When TlCu<sub>6</sub>O<sub>8</sub>Br (No. 225) is calculated with DFT-r2SCAN, the number of electrons in occupied 6s states per Tl atom is 0.8, the occupied Tl 6s band center relative to the Fermi level is -5.96 eV, the number of electrons in occupied 6p states per Tl atom is 0.7, the occupied Tl 6p band center relative to the Fermi level is -4.39 eV, the number of electrons in occupied 3d states per Cu atom is 9.2 and the occupied Cu 3d band center relative to the Fermi level is -2.98 eV.